Q: What does GGA-PBEsol give for Al2OTi6 (#225) (on the lattice of Ti6In2O)?
A: The Hill shear modulus is 56.38 GPa, the Hill-averaged Young's modulus is 144.5 GPa, the second-order elastic constant C11 is 146.8 GPa, the second-order elastic constant C12 is 92.04 GPa, the second-order elastic constant C44 is 91.02 GPa and the Hill-averaged Poisson ratio is 0.282.